Crystal	Symmetry	System	Theory	Remark	Result
clean Ru(0001) surface	-	band of the bend of CH bonded to two C and Ru (mixed with the C-C stretch of CH bonded to two C and Ru; the highest in wavenumber of 6 such; 2 modes per cell) at the reacting site before the step C5H5* → C5H4* + H* (earlier: Cp is adsorbed alone), 1.0 nm² cell	r2SCAN+rVV10	such values missed their lab check in r2SCAN+rVV10	intensity-weighted centroid of the harmonic frequencies 1370 cm⁻¹; harmonic band position after H → D exchange 1245 cm⁻¹
hexagonal hafnium metal	P6₃/mmc, #194	solute Cr atoms	PBEsol on r2SCAN geometries	the same calculation in r2SCAN missed its lab check on differences between solutes	equilibrium activation energy for diffusion by the vacancy mechanism, relative to its most stable site 3.18 eV
amorphous gallium zinc oxide with an atomic Ga:Zn ratio of 2:1	-	Ga atom (bonded to 4 O at 1.83 to 1.87 Å) (the 3rd highest in coupling of 3 such), defect-free, quenched sample 4	HSE06 on r2SCAN geometries	such values missed their lab check; a learned potential made the glass	⁷¹Ga quadrupole coupling C_Q (eQV_zz/h) -11.3 MHz
aqueous SiH(SiH₃)₂-H + HF₂⁻ reaction (Si-H cleavage, Si cluster model)	-	1 further explicit water, etchant at 1 mol/L, associative path	PBE0-D3(BJ)/SMD//B3LYP-D4	this method missed its lab check; no saddle was found, so a constrained structure stands in for it; with so few waters the separated reactants lie too high, so the etchant seems too reactive	ΔG(TS2, Si–H cleavage + H transfer) vs. separated reactants at 25 °C 83.3 kJ/mol
substitutional Si–V_Rh pair diffusion along the Σ3 (111)[11̄0] symmetric tilt grain boundary in CsCl-type RhAl	-	-	DFT-PBEsol	not checked against measurements; a path might leave an antisite behind	migration energy barrier in the [11̄0] direction 1.89 eV; migration energy barrier in the [112̄] direction 1.89 eV; lowest-direction migration energy relative to bulk -1.56 eV; migration barrier in the easiest direction minus the bulk's, plus the segregation energy -4.39 eV
a-InGaZnO (In:Ga:Zn = 1:1:2)	-	Zn atom (bonded to 4 O; 2.40 Å from the defect) at interstitial H (charge +1; as a hydroxyl; nearest metals Zn at 2.3 Å, Zn at 2.4 Å, Ga at 2.8 Å, Zn at 3.1 Å and Ga at 3.2 Å)	HSE06 on r2SCAN geometries	such values missed their lab check; a learned potential made the glass	⁶⁷Zn NMR quadrupolar coupling parameter C_Q 27.5 MHz
interstitial oxygen near the HfO₂/Si(001) heterointerface	-	0.7 Å into the Si from interface 1, the upper (001) face of Si against HfO2, bonded to 2 Hf + 1 Si at charge 0, bonded to 3 Hf at charge -2	TASK	one site in one model; one charge is only metastable; includes a wider rearrangement of the stack; its rebonding leaves an atom further out short of a bond; the defect moves or rebonds away from this site; not converged with the cell's size; its depth differs with its charge; the same calculation in HSE06 missed its lab check	E(0/-1) − EV, with EV of Si 2.57 eV
m-zirconium oxide	-	Nb-on-Zr substitution (NbZr), net spin 1 μB at charge 0 and 2 μB at charge -1	HISS	the host also self-traps holes; such values missed their lab check	0 K emission peak width (FWHM) for capture of a VBM hole by the -1 charge state 0.59 eV
hexagonal rhenium	P6₃/mmc, #194	solute Au atoms	DFT-r2SCAN	this method missed its lab check on differences between solutes	equilibrium activation energy for diffusion by the vacancy mechanism, relative to its most stable site 4.91 eV
bismuth at the coincidence-lattice interface between the (111) face of Cu and the (0001) face of Ti	-	one solute atom per 0.66 nm², matched at 4:3 surface cells, rotated by 30°, Ti strained by -0.6% and -0.6%	RPBE	the same calculation in r2SCAN missed its lab check; an idealized interface, with no sites tried inside the Ti; the conductor would break within itself first	Δ(2γ_int) per solute atom in the Rice-Wang model, solute on the Cu fracture surface (negative = embrittling) -1.81 eV
cubic magnesia	Fm3̄m, #225	B–Ti complex (BMg–TiMg), charge 0, spin 3/2, about C1 symmetry, nucleus: O with 1 B at 1.54 Å and 5 Mg at 2.08 to 2.37 Å, 3.49 Å from the atom with the most spin	DFT-HSE06	a state with opposed spins is lower; the ground state is unsure	site-projected net spin of p character (PAW sphere) 0.020 electrons
cubic aluminium antimonide	F4̄3m, #216	K-on-Al substitution (KAl), in the growth that favours it most, with chemical potentials relative to the elements of -1.21 eV for K and -0.43 eV for Al	r2SCAN+rVV10 with HSE06 band edges + a polaron self-interaction correction	not converged with the cell's size; not checked against measurements	defect formation energy ΔHD,q (q = -1, EF = EV) 3.96 eV; formation energy ΔEf with the Fermi level at the center of the bandgap 3.08 eV
HfSiO₄ in the amorphous state	-	reaction Si-O + CH3OH → Si-OCH3 + H-O of one molecule with one Si-O bond, at one 1.66 Å bond picked as typical, with the attacked Si bonded to 4 O, and the leaving O to 1 Si and 2 Hf at angles of 100° and 101° to the bond	r2SCAN on r2SCAN+rVV10 geometries	barely checked against measurements; a learned potential made the glass; probably about 0.2 eV too low, to judge by coupled cluster on molecules; the search is unsure in glasses with a metal; the highest of 2 saddles; a higher saddle may lie on the way	reaction barrier measured from the free molecule and the empty glass 2.07 eV
amorphous In-Zn oxide (In:Zn = 1:5)	-	O atom (bonded to 4 Zn at 1.86 to 2.03 Å), defect-free, quenched sample 4	DFT-r2SCAN	such values missed their lab check; a learned potential made the glass	C_Q(¹⁷O) -2.71 MHz; EFG tensor asymmetry 0.27
amorphous Al2O3 on amorphous SiO2	-	O atom (bonded to 1 H at 0.97 Å, 1 Si at 1.68 Å and 1 Al at 2.01 Å; bonded to the added H; 0.5 Å into the amorphous SiO2 from the interface) at an O vacancy with added 2 H (charge +4; 1.4 Å into the amorphous Al2O3 from the interface) in a stack	r2SCAN ΔSCF on HSE06 geometries	atoms' shifts narrowly missed their lab check; one small model of the interface; includes a wider rearrangement of the stack; an unsure alignment; the passivant doesn't stay bonded at the defect	O 1s chemical shift relative to the same atom in the absence of the defect 3.81 eV
interstitial Ca in amorphous LaAlO₃	-	charge +2, mean over cells	DD-PBE0 on r2SCAN geometries	not checked against measurements; a learned potential made the glass	barrier for 10 Å migration out of its deepest site 2.99 eV